Simulation summary

Crystal, Space group, experiment, Method, Remark, Heat of formation [eV atom⁻¹]
AuCuGe2, "P-3m1, no. 164", -, DFT (PBE), -, 0.03
In3GaSbN3, "Pm, no. 6", -, DFT (PBEsol), -, 0.08
Mg2Cd2ZnHgTe6, C2, -, DFT-LDA, -, -0.48
Ni2SSe, "P4mm, no. 99", -, SevenNet-l3i5 (machine-learned potential), doubtful: it includes the strain energy of another functional's geometry, -0.29
Cs2PdHgCl6, "I4/mmm, no. 139", -, SevenNet-0 (machine-learned potential), -, -1.25
Na2NiCl4, "Pbam, no. 55", -, PET-OMat-S (machine-learned potential), -, -1.43
WC-type niobium(III) nitride, -, NbN (phase not stated): formation enthalpy = -59 kcal/mol (298 K), DFT (PBE), doubtful: it includes the strain energy of another functional's geometry, -1.35
rhombohedral tetraaluminium tricarbide, "R-3m, no. 166", formation enthalpy = -209 kJ/mol (298 K), DFT (PBE), -, -0.16
In5As3Sb2, "Cm, no. 8", -, DFT (PBE), -, -0.18
Cu3TaTe3Se, "R3m, no. 160", -, PET-OMat-S+D3(BJ) (machine-learned potential), -, -0.23
ZrNbSi2, "R-3m, no. 166", -, DFT (PBE), -, -0.47
Mg5Ge, "R32, no. 155", -, DFT (PBEsol), doubtful: it includes the strain energy of another functional's geometry, -0.01